Calculated properties

Within r2SCAN+rVV10, the (011) surface of C3H9AsN6O4 (P-1) (ending in H over H2O2, from the bulk band edges) is found to have a valence band maximum below the vacuum level of 6.3 eV.
a (001)-oriented LaNiB<sub>3</sub>O<sub>7</sub> surface (Cmme, orthorhombic) (top layer half a layer of B, then 2 B and 5 O, from the bulk band edges) was studied in HSE06, where its valence band maximum below the vacuum level equals 8.0 eV.
a (011)-oriented CsNa<sub>2</sub>BO<sub>3</sub> surface (Pmmn, orthorhombic) (top layer CsNa, then O, from the bulk band edges) was studied in HSE06, where its valence band maximum below the vacuum level equals 3.6 eV.
Within r2SCAN, a (10-11)-oriented La<sub>3</sub>AgSiS<sub>7</sub> surface (P6<sub>3</sub>, hexagonal) (top layer S, then half a layer of S, Ag, La (out of LaS) and La<sub>2</sub>S<sub>2</sub>, from the bulk band edges) is found to have a valence band maximum below the vacuum level of 5.8 eV.
a (110)-oriented ordered inverse spinel Zn<sub>2</sub>TiO<sub>4</sub> surface (top layer half a layer of Zn, then O, from the bulk band edges) was studied in r2SCAN, where its valence band maximum below the vacuum level equals 6.5 eV.
Within r2SCAN+rVV10, a (11-20)-oriented trigonal Te surface (top layer Te, then 2 Te, from the bulk band edges) is found to have a valence band maximum below the vacuum level of 4.9 eV. In the lab, Te (P3121) shows an ionisation energy of 4.9 eV (sum of gap and electron affinity).
Within HSE06, the (010) surface of Cd4Te3S (Pmm2) (ending in CdTe over CdTe and CdS, from the bulk band edges) is found to have a valence band maximum below the vacuum level of 5.6 eV.
a (102)-oriented tetragonal AgInS<sub>2</sub> surface (top layer AgInS<sub>2</sub>, then AgInS<sub>2</sub>, from the bulk band edges) was studied in r2SCAN, where its valence band maximum below the vacuum level equals 5.9 eV.
Within r2SCAN, a (001)-oriented HfTeO<sub>5</sub> surface (C2/c, monoclinic) (top layer half a layer of Te, then O, from the bulk band edges) is found to have a valence band maximum below the vacuum level of 7.1 eV.
a (100)-oriented LiCaSb surface (Pnma, orthorhombic) (top layer Ca, then Li, from the bulk band edges) was studied in HSE06, where its valence band maximum below the vacuum level equals 2.1 eV.
Within HSE06, a (001)-oriented Sr<sub>2</sub>NiWO<sub>6</sub> surface (I4/m, tetragonal) (top layer NiWO<sub>4</sub>, then Sr<sub>2</sub>O<sub>2</sub>, from the bulk band edges) is found to have a valence band maximum below the vacuum level of 7.0 eV.
Within r2SCAN+rVV10, a (001)-oriented BiS<sub>2</sub> surface (C2/m, monoclinic) (top layer S, then S and Bi, from the bulk band edges) is found to have a valence band maximum below the vacuum level of 5.9 eV.